B6C3S2Se, neutral selenium on the sulfur site in a sheet, supercell of 36 atoms; SCAN (remark: doubtful); ionization potential: 4.7 eV
ordered W0.25Mo0.75S2 (No. 8); LDA (remark: doubtful: it includes the strain energy of another functional's geometry); formation energy per atom: -1.1 eV atom⁻¹
GeSi3O8 (P2/m); PBEsol; volume: 8 Å3/atom
InBi (F-43m), (110) surface, 11.9 Å film; PBEsol; ionization potential: 4.1 eV